Relaxed structures from a DFT study of H on N's site at the threading edge (a-type) dislocation in GaN (P63mc)

They can include metastable forms and reference structures, such as a clean host or a free molecule. Learned potentials proposed many of the starting structures, and made any amorphous part.

The defect in the dipole's cell (Ga340HN339, charge +1, net moment 1 μB), relaxed in r2SCAN:
680
Lattice="27.1075 0 -0.0001 1.6682 27.6389 -0.0003 0 0 10.3674" pbc="T T T"
Ga 19.424 0.176 0.001
Ga 22.777 0.164 0.003
Ga 26.18 0.32 0.005
Ga 16.021 0.364 0.001
Ga 2.488 0.52 0.003
Ga 12.627 0.561 0
Ga 5.888 0.69 0.001
Ga 9.247 0.71 0
Ga 21.117 2.886 -0.001
Ga 24.433 2.923 0
Ga 0.695 3.065 0
Ga 4.113 3.269 0
Ga 7.576 3.465 0
Ga 21.166 8.378 -0.001
Ga 24.299 8.39 0
Ga 27.413 8.495 0
Ga 3.345 8.701 -0.001
Ga 22.724 11.149 0.002
Ga 19.661 11.202 0.001
Ga 25.786 11.221 0.002
Ga 21.216 13.948 0.003
Ga 24.249 13.943 0.002
Ga 18.206 14.104 0
Ga 27.239 14.153 0
Ga 3.105 14.42 -0.001
Ga 22.772 16.699 0.006
Ga 19.778 16.834 0.001
Ga 25.677 16.893 0.003
Ga 1.556 17.135 0.002
Ga 4.585 17.32 0.001
Ga 21.427 19.527 0.015
Ga 27 19.836 0.016
Ga 2.962 20.033 0.005
Ga 15.435 19.995 0.001
Ga 6.076 20.141 0.002
Ga 12.34 20.116 0
Ga 9.212 20.168 0
Ga 28.217 22.671 0.009
Ga 4.362 22.826 0.002
Ga 7.603 22.904 0
Ga 10.832 22.9 -0.001
Ga 22.751 25.004 0.013
Ga 19.258 25.242 0.003
Ga 26.236 25.193 0.013
Ga 2.549 25.421 0.003
Ga 15.868 25.443 0
Ga 5.912 25.577 0.001
Ga 9.228 25.637 0
Ga 12.532 25.588 -0.001
Ga 24.966 22.373 0.076
N 21.166 8.385 1.949
N 24.299 8.397 1.949
N 18.046 8.464 1.947
N 27.413 8.507 1.947
N 14.96 8.616 1.944
N 3.348 8.722 1.94
N 11.951 8.832 1.93
N 6.183 9.127 1.894
N 9.135 9.21 1.881
N 19.667 11.221 1.942
N 22.722 11.163 1.942
N 25.776 11.237 1.942
N 1.673 11.445 1.94
N 16.641 11.376 1.941
N 13.649 11.577 1.935
N 4.607 11.759 1.925
N 10.712 11.845 1.918
N 7.648 11.923 1.916
N 21.221 13.967 1.936
N 24.238 13.954 1.933
N 18.224 14.136 1.94
N 27.221 14.169 1.939
N 15.238 14.339 1.939
N 3.078 14.448 1.937
N 12.254 14.547 1.932
N 6.115 14.621 1.932
N 9.2 14.652 1.93
N 22.762 16.697 1.934
N 19.8 16.869 1.933
N 25.68 16.874 1.945
N 16.823 17.1 1.941
N 1.534 17.158 1.941
N 4.571 17.336 1.94
N 13.812 17.28 1.939
N 7.657 17.412 1.939
N 10.751 17.391 1.938
N 21.515 19.555 1.941
N 18.511 19.836 1.941
N 2.936 20.035 1.947
N 15.447 20.006 1.944
N 6.066 20.142 1.947
N 12.345 20.122 1.945
N 9.211 20.17 1.946
N 20.539 22.461 1.947
N 19.425 0.146 1.971
N 22.771 0.136 1.972
N 16.023 0.329 1.965
N 26.175 0.286 1.968
N 2.483 0.482 1.966
N 12.629 0.529 1.964
N 5.885 0.665 1.969
N 9.246 0.688 1.969
N 17.805 2.93 1.963
N 21.116 2.867 1.963
N 24.429 2.898 1.964
N 0.693 3.034 1.964
N 14.439 3.094 1.962
N 4.111 3.233 1.968
N 11.031 3.296 1.966
N 7.574 3.453 1.98
N 19.513 5.632 1.957
N 22.761 5.609 1.957
N 16.251 5.732 1.957
N 26.031 5.668 1.959
N 2.248 5.818 1.963
N 12.934 5.906 1.959
N 5.662 6.087 1.974
N 9.516 6.186 1.969
N 26.933 19.835 1.959
N 24.885 22.36 1.961
N 28.187 22.633 1.962
N 17.281 22.663 1.951
N 4.352 22.807 1.957
N 14.056 22.808 1.953
N 7.6 22.891 1.955
N 10.831 22.89 1.954
N 22.737 24.969 1.988
N 19.257 25.208 1.969
N 26.227 25.165 1.975
N 2.542 25.382 1.964
N 15.869 25.414 1.961
N 5.907 25.55 1.962
N 9.226 25.617 1.962
N 12.533 25.567 1.961
H 24.186 19.296 2.123
Ga 19.45 2.01 2.591
Ga 22.774 1.996 2.593
Ga 26.142 2.128 2.593
Ga 16.084 2.172 2.592
Ga 2.441 2.319 2.596
Ga 12.692 2.371 2.594
Ga 5.873 2.52 2.599
Ga 9.277 2.548 2.597
Ga 21.13 4.713 2.591
Ga 24.407 4.743 2.592
Ga 17.858 4.778 2.59
Ga 0.619 4.869 2.593
Ga 14.546 4.931 2.589
Ga 4.007 5.065 2.599
Ga 11.156 5.136 2.593
Ga 7.551 5.312 2.636
Ga 22.737 7.449 2.593
Ga 19.581 7.474 2.592
Ga 25.894 7.505 2.594
Ga 1.912 7.64 2.595
Ga 16.447 7.572 2.591
Ga 13.357 7.727 2.59
Ga 4.948 7.853 2.596
Ga 10.364 7.936 2.588
Ga 21.178 10.217 2.594
Ga 24.271 10.227 2.595
Ga 18.105 10.302 2.592
Ga 27.343 10.339 2.594
Ga 15.074 10.458 2.589
Ga 3.248 10.558 2.59
Ga 12.083 10.667 2.584
Ga 6.169 10.925 2.588
Ga 9.165 10.988 2.583
Ga 19.673 13.045 2.592
Ga 22.727 12.977 2.595
Ga 25.79 13.054 2.594
Ga 16.665 13.214 2.589
Ga 1.683 13.278 2.589
Ga 13.678 13.417 2.586
Ga 4.645 13.571 2.59
Ga 7.665 13.719 2.588
Ga 10.701 13.651 2.587
Ga 24.272 15.741 2.592
Ga 21.222 15.768 2.589
Ga 18.234 15.964 2.592
Ga 27.258 15.989 2.585
Ga 15.255 16.18 2.588
Ga 3.108 16.273 2.593
Ga 6.135 16.437 2.591
Ga 12.25 16.37 2.588
Ga 9.2 16.467 2.589
Ga 22.849 18.431 2.645
Ga 25.643 18.646 2.638
Ga 19.878 18.674 2.587
Ga 16.907 18.938 2.589
Ga 1.468 18.989 2.589
Ga 13.857 19.112 2.588
Ga 4.536 19.163 2.591
Ga 7.648 19.238 2.59
Ga 10.764 19.219 2.589
Ga 18.789 21.657 2.594
Ga 26.577 21.667 2.571
Ga 15.614 21.836 2.587
Ga 2.765 21.861 2.588
Ga 6 21.972 2.589
Ga 9.215 22.002 2.589
Ga 12.418 21.954 2.588
Ga 24.546 24.148 2.574
Ga 20.914 24.285 2.598
Ga 17.495 24.49 2.591
Ga 27.998 24.463 2.586
Ga 4.266 24.64 2.59
Ga 14.159 24.643 2.589
Ga 7.581 24.728 2.59
Ga 10.866 24.728 2.59
Ga 22.768 26.868 2.594
Ga 26.173 27.01 2.587
Ga 19.345 27.054 2.592
Ga 2.486 27.217 2.593
Ga 15.945 27.251 2.591
Ga 5.887 27.392 2.593
Ga 12.572 27.413 2.591
Ga 9.237 27.464 2.593
Ga 7.684 8.427 2.714
Ga 21.747 21.256 2.736
N 21.131 4.727 4.55
N 17.861 4.792 4.549
N 14.555 4.949 4.548
N 19.584 7.473 4.54
N 22.736 7.452 4.541
N 25.888 7.507 4.539
N 1.898 7.636 4.534
N 16.458 7.565 4.536
N 13.383 7.712 4.528
N 4.922 7.832 4.525
N 10.407 7.907 4.515
N 7.695 8.136 4.511
N 21.178 10.21 4.536
N 24.275 10.222 4.536
N 18.101 10.286 4.534
N 27.351 10.328 4.534
N 15.071 10.438 4.531
N 3.261 10.54 4.529
N 12.079 10.647 4.523
N 6.189 10.879 4.507
N 9.156 10.95 4.498
N 19.663 13.026 4.529
N 22.729 12.972 4.532
N 25.803 13.044 4.531
N 16.652 13.191 4.53
N 1.703 13.259 4.529
N 13.665 13.395 4.528
N 4.665 13.546 4.523
N 10.69 13.629 4.518
N 7.67 13.697 4.516
N 21.206 15.747 4.517
N 24.279 15.74 4.519
N 18.221 15.939 4.53
N 27.272 15.977 4.523
N 15.244 16.157 4.531
N 3.123 16.252 4.532
N 6.143 16.421 4.528
N 12.24 16.352 4.528
N 9.198 16.453 4.527
N 19.847 18.65 4.509
N 16.897 18.92 4.534
N 1.491 18.971 4.529
N 13.853 19.098 4.535
N 4.547 19.151 4.535
N 7.651 19.231 4.535
N 10.763 19.21 4.535
N 26.632 21.654 4.538
N 15.631 21.834 4.546
N 2.77 21.86 4.548
N 5.999 21.977 4.546
N 9.216 22.006 4.545
N 12.423 21.955 4.545
N 19.448 2.03 4.557
N 22.777 2.021 4.558
N 16.085 2.197 4.554
N 26.146 2.165 4.555
N 2.443 2.356 4.559
N 12.693 2.398 4.557
N 5.877 2.544 4.567
N 9.277 2.568 4.567
N 24.407 4.762 4.55
N 0.616 4.895 4.551
N 4.005 5.095 4.56
N 11.163 5.159 4.557
N 7.564 5.324 4.592
N 22.804 18.434 4.551
N 25.644 18.693 4.566
N 21.979 21.271 4.574
N 18.844 21.649 4.552
N 20.924 24.289 4.568
N 24.55 24.253 4.551
N 17.508 24.501 4.556
N 28.003 24.499 4.558
N 4.267 24.662 4.554
N 7.583 24.744 4.552
N 10.869 24.741 4.551
N 14.165 24.657 4.552
N 22.766 26.892 4.57
N 19.347 27.079 4.558
N 26.18 27.066 4.556
N 2.491 27.256 4.557
N 15.948 27.277 4.555
N 5.89 27.42 4.558
N 12.573 27.434 4.557
N 9.239 27.484 4.558
Ga 19.422 0.181 5.185
Ga 22.775 0.174 5.187
Ga 26.187 0.335 5.189
Ga 16.02 0.365 5.185
Ga 2.49 0.521 5.186
Ga 12.626 0.561 5.184
Ga 5.888 0.69 5.185
Ga 9.247 0.71 5.184
Ga 21.116 2.889 5.182
Ga 24.434 2.926 5.183
Ga 17.802 2.955 5.181
Ga 0.697 3.07 5.184
Ga 14.439 3.123 5.18
Ga 4.114 3.269 5.184
Ga 11.03 3.331 5.179
Ga 7.576 3.465 5.183
Ga 19.514 5.64 5.179
Ga 22.761 5.618 5.181
Ga 16.254 5.74 5.175
Ga 26.029 5.681 5.18
Ga 2.244 5.832 5.176
Ga 12.94 5.916 5.169
Ga 5.667 6.109 5.171
Ga 9.508 6.222 5.164
Ga 21.165 8.377 5.183
Ga 24.299 8.389 5.184
Ga 18.045 8.451 5.181
Ga 27.413 8.494 5.184
Ga 14.965 8.596 5.179
Ga 3.347 8.7 5.183
Ga 11.963 8.807 5.175
Ga 6.224 9.07 5.164
Ga 9.116 9.155 5.154
Ga 22.723 11.145 5.187
Ga 19.657 11.197 5.184
Ga 25.788 11.216 5.186
Ga 16.629 11.35 5.181
Ga 1.691 11.419 5.182
Ga 13.64 11.551 5.177
Ga 4.635 11.727 5.176
Ga 10.697 11.816 5.172
Ga 7.655 11.897 5.172
Ga 21.205 13.931 5.187
Ga 24.251 13.928 5.192
Ga 18.203 14.102 5.182
Ga 27.25 14.137 5.185
Ga 15.22 14.311 5.179
Ga 3.108 14.419 5.183
Ga 12.238 14.523 5.179
Ga 6.131 14.602 5.18
Ga 9.197 14.635 5.178
Ga 22.74 16.619 5.188
Ga 19.771 16.834 5.187
Ga 25.711 16.813 5.19
Ga 1.563 17.135 5.191
Ga 16.801 17.072 5.182
Ga 4.589 17.321 5.185
Ga 13.796 17.259 5.182
Ga 7.663 17.402 5.182
Ga 10.745 17.378 5.181
Ga 21.383 19.551 5.162
Ga 18.475 19.817 5.182
Ga 27.04 19.856 5.197
Ga 2.966 20.03 5.188
Ga 15.433 19.994 5.182
Ga 6.077 20.141 5.184
Ga 12.339 20.116 5.182
Ga 9.212 20.168 5.183
Ga 20.589 22.462 5.179
Ga 17.294 22.669 5.178
Ga 28.221 22.677 5.194
Ga 4.36 22.826 5.186
Ga 14.058 22.818 5.182
Ga 7.602 22.904 5.184
Ga 10.832 22.9 5.182
Ga 22.744 25.021 5.201
Ga 19.258 25.245 5.189
Ga 26.261 25.252 5.202
Ga 2.553 25.425 5.189
Ga 15.868 25.443 5.184
Ga 5.912 25.577 5.185
Ga 9.228 25.637 5.184
Ga 12.532 25.588 5.183
Ga 25.117 22.592 5.308
Ga 24.142 19.383 5.465
N 16.023 0.329 7.149
N 2.485 0.485 7.15
N 12.628 0.529 7.148
N 17.804 2.93 7.146
N 21.115 2.868 7.146
N 24.43 2.899 7.148
N 0.695 3.037 7.148
N 14.439 3.093 7.145
N 11.031 3.296 7.15
N 19.512 5.632 7.14
N 22.761 5.609 7.141
N 16.25 5.731 7.141
N 26.031 5.668 7.143
N 2.248 5.819 7.147
N 12.933 5.905 7.143
N 21.166 8.383 7.132
N 24.299 8.396 7.132
N 18.044 8.46 7.131
N 27.414 8.505 7.131
N 14.959 8.614 7.127
N 3.349 8.72 7.123
N 11.95 8.831 7.114
N 6.183 9.126 7.078
N 9.135 9.21 7.065
N 19.662 11.211 7.126
N 22.722 11.159 7.126
N 25.777 11.233 7.125
N 1.676 11.44 7.123
N 16.638 11.371 7.125
N 13.648 11.576 7.119
N 4.608 11.757 7.108
N 10.711 11.845 7.102
N 7.648 11.922 7.099
N 21.208 13.943 7.12
N 24.24 13.95 7.121
N 18.216 14.123 7.123
N 27.23 14.156 7.123
N 15.234 14.336 7.122
N 3.082 14.443 7.12
N 12.253 14.546 7.116
N 6.116 14.62 7.115
N 9.2 14.651 7.114
N 22.73 16.615 7.096
N 19.777 16.847 7.122
N 25.701 16.824 7.108
N 16.81 17.096 7.125
N 1.541 17.155 7.13
N 4.577 17.335 7.124
N 13.806 17.279 7.123
N 7.659 17.412 7.122
N 10.75 17.391 7.122
N 21.348 19.502 7.072
N 18.453 19.835 7.126
N 27.045 19.851 7.116
N 2.975 20.038 7.129
N 15.423 20.009 7.126
N 6.08 20.144 7.129
N 12.337 20.123 7.128
N 9.213 20.171 7.128
N 24.992 22.443 7.129
N 20.51 22.465 7.128
N 28.218 22.646 7.14
N 17.268 22.667 7.133
N 4.364 22.812 7.138
N 14.05 22.811 7.136
N 7.603 22.894 7.138
N 10.83 22.892 7.137
N 2.549 25.389 7.148
N 15.867 25.416 7.145
N 5.91 25.553 7.146
N 9.227 25.618 7.146
N 12.533 25.569 7.145
N 19.425 0.147 7.155
N 22.772 0.139 7.156
N 26.18 0.296 7.152
N 5.886 0.666 7.153
N 9.246 0.689 7.153
N 4.112 3.235 7.152
N 7.574 3.454 7.164
N 5.663 6.087 7.158
N 9.516 6.186 7.153
N 22.742 24.969 7.174
N 19.258 25.208 7.154
N 26.243 25.196 7.163
N 24.135 19.515 7.32
Ga 19.449 2.01 7.776
Ga 22.774 1.998 7.777
Ga 26.145 2.134 7.779
Ga 16.084 2.172 7.776
Ga 2.442 2.321 7.78
Ga 12.691 2.371 7.777
Ga 5.874 2.521 7.783
Ga 9.277 2.548 7.781
Ga 21.13 4.714 7.775
Ga 24.407 4.744 7.776
Ga 17.858 4.777 7.774
Ga 0.62 4.871 7.777
Ga 14.546 4.931 7.773
Ga 4.007 5.066 7.783
Ga 11.156 5.135 7.777
Ga 7.551 5.312 7.82
Ga 22.737 7.448 7.777
Ga 19.58 7.472 7.776
Ga 25.894 7.505 7.778
Ga 1.913 7.64 7.779
Ga 16.446 7.57 7.775
Ga 13.357 7.726 7.774
Ga 4.949 7.852 7.78
Ga 10.364 7.935 7.772
Ga 21.178 10.214 7.778
Ga 24.272 10.225 7.779
Ga 18.102 10.296 7.777
Ga 27.344 10.338 7.778
Ga 15.071 10.455 7.773
Ga 3.25 10.555 7.774
Ga 12.082 10.666 7.768
Ga 6.17 10.923 7.772
Ga 9.165 10.987 7.767
Ga 19.663 13.031 7.778
Ga 22.726 12.974 7.779
Ga 25.791 13.051 7.779
Ga 16.658 13.208 7.773
Ga 1.689 13.27 7.776
Ga 13.674 13.415 7.77
Ga 4.648 13.569 7.774
Ga 10.7 13.649 7.771
Ga 7.667 13.717 7.772
Ga 21.196 15.735 7.788
Ga 24.27 15.743 7.788
Ga 18.215 15.948 7.774
Ga 27.27 15.972 7.785
Ga 15.246 16.176 7.772
Ga 3.115 16.268 7.777
Ga 6.139 16.435 7.775
Ga 12.246 16.369 7.772
Ga 9.2 16.466 7.773
Ga 22.695 18.361 7.766
Ga 25.755 18.618 7.764
Ga 19.796 18.652 7.789
Ga 16.87 18.935 7.775
Ga 1.518 18.991 7.789
Ga 13.844 19.111 7.773
Ga 4.557 19.162 7.778
Ga 7.654 19.238 7.774
Ga 10.762 19.218 7.773
Ga 21.665 21.177 7.85
Ga 18.765 21.654 7.776
Ga 26.631 21.656 7.766
Ga 15.605 21.836 7.77
Ga 2.783 21.863 7.773
Ga 6.006 21.973 7.773
Ga 9.216 22.003 7.772
Ga 12.415 21.955 7.771
Ga 24.563 24.174 7.795
Ga 20.915 24.276 7.786
Ga 17.494 24.491 7.774
Ga 28.006 24.47 7.774
Ga 4.27 24.643 7.775
Ga 14.158 24.645 7.772
Ga 7.583 24.73 7.774
Ga 10.866 24.729 7.773
Ga 22.768 26.87 7.778
Ga 26.18 27.025 7.783
Ga 19.345 27.053 7.776
Ga 2.49 27.222 7.778
Ga 15.945 27.253 7.775
Ga 5.888 27.394 7.777
Ga 12.572 27.414 7.775
Ga 9.237 27.465 7.776
Ga 7.684 8.425 7.898
Ga 24.101 19.899 9.543
N 19.45 2.027 9.741
N 22.777 2.015 9.742
N 16.086 2.197 9.738
N 26.143 2.156 9.741
N 2.442 2.354 9.743
N 12.694 2.398 9.741
N 21.132 4.726 9.734
N 17.862 4.791 9.733
N 24.407 4.76 9.734
N 0.614 4.893 9.736
N 14.556 4.949 9.732
N 4.004 5.095 9.744
N 11.164 5.159 9.74
N 19.585 7.473 9.724
N 22.736 7.451 9.725
N 25.888 7.507 9.723
N 1.897 7.636 9.718
N 16.459 7.566 9.72
N 13.383 7.712 9.712
N 4.921 7.832 9.709
N 10.407 7.907 9.698
N 7.695 8.137 9.696
N 21.179 10.212 9.72
N 24.275 10.223 9.72
N 18.104 10.289 9.719
N 27.35 10.329 9.718
N 15.071 10.438 9.715
N 3.258 10.542 9.714
N 12.079 10.648 9.707
N 6.188 10.879 9.691
N 9.155 10.95 9.682
N 19.67 13.034 9.717
N 22.731 12.975 9.715
N 25.8 13.049 9.715
N 16.654 13.191 9.715
N 1.696 13.265 9.716
N 13.665 13.395 9.712
N 4.663 13.546 9.707
N 10.69 13.629 9.702
N 7.67 13.697 9.7
N 21.234 15.77 9.719
N 24.279 15.756 9.714
N 18.224 15.939 9.714
N 27.245 15.995 9.723
N 15.246 16.158 9.716
N 3.119 16.25 9.715
N 6.142 16.421 9.712
N 12.241 16.352 9.713
N 9.198 16.453 9.711
N 22.805 18.465 9.677
N 19.855 18.657 9.724
N 25.652 18.7 9.691
N 16.898 18.92 9.721
N 1.491 18.973 9.733
N 13.853 19.099 9.721
N 4.548 19.152 9.723
N 7.651 19.231 9.72
N 10.763 19.21 9.72
N 21.931 21.24 9.684
N 26.678 21.646 9.73
N 18.84 21.651 9.735
N 15.63 21.834 9.73
N 2.779 21.863 9.733
N 6.003 21.977 9.73
N 9.217 22.006 9.729
N 12.424 21.955 9.728
N 17.507 24.502 9.74
N 28.004 24.493 9.742
N 4.267 24.662 9.739
N 7.583 24.744 9.736
N 10.869 24.741 9.735
N 14.165 24.657 9.736
N 26.173 27.036 9.75
N 19.348 27.076 9.742
N 2.489 27.253 9.742
N 15.948 27.277 9.739
N 5.89 27.42 9.742
N 12.573 27.434 9.741
N 9.239 27.484 9.742
N 5.876 2.545 9.751
N 9.277 2.569 9.751
N 7.564 5.325 9.775
N 24.538 24.181 9.765
N 20.924 24.281 9.754
N 22.768 26.882 9.753
Ga 9.508 6.222 10.348
Ga 6.223 9.07 10.348
Ga 9.116 9.156 10.338
Ga 17.803 2.954 10.364
Ga 14.44 3.123 10.364
Ga 11.031 3.331 10.363
Ga 19.514 5.639 10.363
Ga 22.761 5.618 10.365
Ga 16.255 5.74 10.359
Ga 26.029 5.68 10.364
Ga 2.243 5.832 10.36
Ga 12.94 5.916 10.353
Ga 5.666 6.109 10.356
Ga 18.047 8.452 10.365
Ga 14.966 8.596 10.363
Ga 11.963 8.807 10.359
Ga 1.687 11.424 10.366
Ga 16.63 11.35 10.365
Ga 13.641 11.551 10.361
Ga 4.634 11.727 10.361
Ga 10.697 11.816 10.356
Ga 7.655 11.897 10.356
Ga 15.221 14.311 10.364
Ga 12.239 14.523 10.363
Ga 6.129 14.602 10.364
Ga 9.197 14.634 10.362
Ga 16.805 17.072 10.366
Ga 13.798 17.259 10.366
Ga 7.662 17.401 10.366
Ga 10.745 17.378 10.365
Ga 18.48 19.822 10.366
Ga 20.589 22.454 10.355
Ga 17.293 22.671 10.363
Ga 14.058 22.817 10.366
